At the r2SCAN ΔSCF on r2SCAN+rVV10 geometries level, an O atom (in ClMoO2; bonded to Mo; one of 2 alike) of the adsorbed product of the step O-H* + MoO2Cl2 → O-MoO2Cl* + HCl on GaAs(110) with coadsorbed OH and H, one on each first-layer Ga and As atom, respectively (coverage 0.74 per nm²) (remark: not checked against measurements; the surface is metastable, as it has a lower form; the product may have lower forms) shows an initial-state part of the O 1s shift (relative to O bonded to Mo in gaseous MoO2Cl2) of -1.02 eV. At the r2SCAN on HSE06 geometries level, the (Ge(Si) + N(Si)) complex in diamond cubic elemental silicon (charge 0, spin 1/2, about C3v symmetry, nucleus: Si with 3 Si at 2.34 to 2.35 Å and 1 Ge at 2.37 Å, 2.37 Å from the atom with the most spin, mean of 3 alike) (remark: sensitive to the k-mesh) shows a net spin on the atom (in its Voronoi cell) of 0.033 electrons. At the B3LYP-D4/C-PCM level, the aqueous cleavage of the Si-O bond of Si(OSiH3)2(OCH3)-OSiH3 (a cluster model of SiO2) by acid hydrolysis with H3O⁺ (3 further explicit waters, etchant at 1 mol/L, associative path) (remark: this method missed its lab check; probably too high, as the hydronium must stay beside the bond) shows a Gibbs energy rise at 25 °C (between the two points that set ωB97M-V's barrier) of 95.5 kJ/mol. At the RPBE//rev-vdW-DF2 level, H2* dissociation into 2 H* on the Al/Co-terminated CoAl(110) surface (remark: it probably has a faster way to split; the saddle is mainly another motion than the bond's breaking) shows an activation barrier from the adsorbed reactant of 0.15 eV and an energy of the transition state relative to the gas-phase reactant of 0.15 eV. At the DFT-r2SCAN level, A15 Nb3Te (r2SCAN structure) shows a ballistic conductance per area (across the (001) plane) of 0.616 ×10¹⁵ S/m², a ballistic conductance per area (across the (110) plane) of 0.567 ×10¹⁵ S/m² and a ballistic conductance per area (across the (111) plane) of 0.568 ×10¹⁵ S/m². At the PBEsol on r2SCAN geometries level, an Mo atom dissolved interstitially in amorphous Zr2Al2O7 (charge +4, Fermi level at mid-gap, mean over cells' lowest sites) (remark: not checked against measurements; a learned potential made the glass) shows a solution energy (against bulk Mo) of 1.39 eV and a solution energy (against a free Mo atom) of -5.73 eV. At the DFT-HSE06 level, Ta(Zr) in baddeleyite (zirconium(IV) oxide) (remark: a lower state may be missing; a further charge may be stable; this method missed its lab check) shows a highest stable charge of 1 e and a lowest stable charge of -1 e. According to ωB97M-V//ωB97X-D3(BJ), the gas-phase fragmentation of CHF3⁺ to H⁺ and neutral CF3 (remark: not checked against measurements) has a dissociation energy at 0 K of 4.52 eV. At the rev-vdW-DF2 level, AlH(CH3)2Br adsorbed on Al-terminated Al3Ti(110) (remark: some starts fell apart, so it may be short-lived) shows a shortest bond from adsorbate Al to surface Al of 2.63 Å, a shortest bond from adsorbate Al to surface Ti of 2.94 Å, a shortest bond from adsorbate Br to surface Al of 2.57 Å, a shortest bond from adsorbate C to surface Al of 2.29 Å, a shortest bond from adsorbate H to surface Ti of 1.84 Å and a shortest bond from adsorbate H to surface Al of 1.88 Å. At the DFT-r2SCAN level, a Zn atom (neighbours O at 1.94, 1.97, 2.00, 2.23 and 2.45 Å; nearest metal Zn at 2.82 Å; 5.32 Å from the defect) at an O vacancy holding one H (charge 0; as H on metal; the missing O was bonded to 1 In, 1 Ga and 2 Zn; nearest metals Ga at 1.8 Å, Zn at 2.3 Å, In at 2.5 Å, Zn at 2.5 Å and Ga at 3.4 Å) in amorphous indium gallium zinc oxide with an atomic ratio of In:Ga:Zn = 1:1:2 (remark: a learned potential made the glass; this form is never the stable one in HSE06) shows a net s spin on the atom (in its PAW sphere) of 0.002 electrons, a net p spin on the atom (in its PAW sphere) of 0.003 electrons and a net d spin on the atom (in its PAW sphere) of 0.003 electrons. At the r2SCAN ΔSCF on r2SCAN+rVV10 geometries level, a C atom (bonded to H, C and N; one of 2 alike) of intact adsorbed 1,3-dimethylimidazol-2-ylidene on p(2×1)-O/Mo(110) (0.5 ML, threefold hollow) (coverage 0.89 per nm²) (remark: its lab check passed, but had no case like this) shows a core-level C 1s binding energy (from the Fermi level, calibrated to one measured line) of 285.82 eV. According to rev-vdW-DF2, the reaction SiH2F* → SiHF* + H* on Ni/Si-terminated NiSi(111) (remark: this method missed its lab check) has an activation barrier from the adsorbed reactant of 0.41 eV. According to rev-vdW-DF2, the elementary step CH2C(CH2)O* + O* → CH2C(CH)O* + OH* on Cu(111) has a C-H distance in the transition state (breaking bond) of 1.53 Å, a H-O distance in the transition state (forming bond) of 1.19 Å, a magnitude of the transition state's imaginary frequency (rigid slab) of 1348 cm-1, a net Bader charge on the adsorbate in the transition state of -1.64 e and a zero-point correction to the forward barrier of -0.17 eV. According to DFT-r2SCAN, Al0.75Sc0.25N, layered hexagonal, buckling suppressed by constraint, Ga dopant on 8.33% of cation sites (clamped to the wurtzite phase's (0001) plane at -1% biaxial strain, one quasi-random Al32Sc12Ga4N48 cell) (remark: not checked against measurements) has an energy relative to the wurtzite film of 388.5 meV per formula unit. At the ωB97M-V//ωB97X-D3(BJ) level, the dissociation of Si(CF3)Cl⁻ into Si(CF3)⁻ and Cl in the gas phase (remark: not checked against measurements) shows a dissociation energy at 0 K of 4.48 eV. According to DD-RSH-CAM, Cu(i) in tetragonal barium metatitanate (#99) (remark: the perfect host is probably unstable at 0 K) has a distance from the Cu atom to its nearest neighbour, O (charge +3) of 1.80 Å, a distance from the Cu atom to its nearest neighbour, O (charge +2) of 1.91 Å and a distance from the Cu atom to its nearest neighbour, O (charge +1) of 2.04 Å.